{"formula": "ordered Cd0.25Zn0.75S0.5Se0.5", "sg": "Pm, no. 6", "case": "Mg-for-Zn substitution (site 2 of 3), site fraction 1/12", "xc": "evGW0@r2SCAN", "theoretical largest spacing between adjacent energy levels near the Fermi level [eV]": 2.655, "theoretical energy separation between the highest filled and lowest empty states [eV]": 2.655}
{"formula": "AlInMg3O6", "sg": "R3m, no. 160", "case": "neutral vacancy on the O sublattice (site 6 of 6), 33-atom supercell, elemental reference states", "xc": "MACE-MPA-0 (machine-learned potential)", "formation energy [eV]": 5.5}
{"formula": "Ir2V5Zr", "sg": "P-4m2, no. 115", "xc": "PBEsol", "ΔHf [eV per atom]": -0.4}
{"formula": "CuPt3Y2Ge4", "sg": "P-4m2, no. 115", "xc": "LDA", "DOS within ~0.4 eV of EF [states/eV per atom]": 0.429}
{"formula": "KRbS", "sg": "Pnma, no. 62", "case": "As-for-S substitution, site fraction 1/8", "xc": "WC", "total spin magnetic moment of the cell [μB]": 1, "maximum site-projected spin moment [μB]": 0.692}
{"formula": "ScLa3O6", "sg": "R-3, no. 148", "case": "neutral vacancy on the Sc sublattice (site 2 of 2), 40-atom supercell, elemental reference states", "xc": "r2SCAN", "formation energy [eV]": 14.6}
{"formula": "PdY2Ge", "sg": "Amm2, no. 38", "xc": "PBEsol", "ΔHf [eV per atom]": -0.9}
{"formula": "ordered SrTa0.5Nb0.5O3", "sg": "P4/mmm, no. 123", "case": "neutral vacancy on the O sublattice (next to 1 Nb and 1 Ta), 30-atom simulation cell", "xc": "PBEsol", "DOS within ~0.4 eV of EF [states/eV per atom]": 0.244}
{"formula": "Ga3NiPt4La2", "sg": "P-4m2, no. 115", "xc": "HISS", "DOS within ~0.4 eV of EF [states/eV per atom]": 0.393}
{"formula": "Mg2InN", "sg": "R-3m", "xc": "HISS", "remark": "doubtful", "DOS within ~0.4 eV of EF [states/eV per atom]": 0.172}
{"formula": "GaCuZrGe", "sg": "P4/nmm, no. 129", "case": "neutral H at an interstitial site, 32-atom simulation cell", "xc": "optPBE-vdW", "DOS within ~0.4 eV of EF [states/eV per atom]": 0.457}
{"formula": "MoNi2Si3", "sg": "R3m", "case": "(11-20) surface, 3.7 Å film", "xc": "HSE06", "WF [eV]": 4.6}